Calculated properties

| formula | system | theory | remark | C 1s XPS chemical shift vs. gas-phase Al(CH3)3 (its C bonded to 3 H and Al) [eV] | initial-state C 1s CLS (ref.: C bonded to 3 H and Al in gas-phase TMA, AlMe3) [eV] | C 1s core-level shift, final-state (screening) term, referenced to C bound to 3 H and Al in gaseous Al(CH3)3 [eV] |
|---|---|---|---|---|---|---|
| bare m-HfO₂(1̄11) surface | C atom (bonded to 3 H and Al; C-Al 1.96 Å) of intact adsorbed AlMe3, adsorbed at an areal density of 0.76/nm² | r2SCAN ΔSCF on r2SCAN+rVV10 geometries | not checked against measurements | -1.45 | -0.53 | -0.92 |